Computed values

- TiO2(101) (anatase, clean surface), ordered monolayer of the thiol C18H38S (R-SH → RS* + H*, R = octadecyl, H* on a surface anion), 3.45 molecules per square nanometre, with 2 in the computational cell: rev-vdW-DF2 (remark: this kind of calculation missed its lab check; such changes were mostly too negative; protons moved, so the layer isn't quite the equation's product) change in work function on coating (the step in the vacuum level, with no band bending) -1.70 eV
- clean Cu(111), ordered monolayer of the phosphonic acid C12H11O3P (R-PO(OH)2 → RPO3H* + ½ H2, R = biphenyl-4-yl), 4.55 molecules per square nanometre, with 2 in the computational cell: optB88-vdW on rev-vdW-DF2 geometries (remark: this kind of calculation missed its lab check; such changes were mostly too negative; noisy by about 0.05 eV) change in work function on coating -2.05 eV